* Sc-Sn-Bi compound ScSn2Bi3 (space group Pm): r2SCAN+rVV10 calculated density 7.71 g/cm^3, signed distance to the hull of all other phases (positive above) 44 meV/atom, cohesive energy of the solid 3.38 eV per atom, electronic density of states at the Fermi level N(E_F) 0.13 per eV per atom